Formula, Space group, System, Functional, Result
As2 Ge1 In2 P2 Zn1, Fmm2, 1/1 SL, HSE06 hybrid DFT, mean bond length at the P site for 4-fold coordination 2.473 Å
Hg2SnGeAs2P2, C2, 1 + 1 superlattice, r2SCAN meta-GGA, mean bond length at the P site for 4-fold coordination 2.510 Å; mean bond length at the As site for 4-fold coordination 2.591 Å
InGa2AsPSb, Pmn21, 2 + 2 superlattice, r2SCAN meta-GGA, mean bond length at the P site for 4-fold coordination 2.448 Å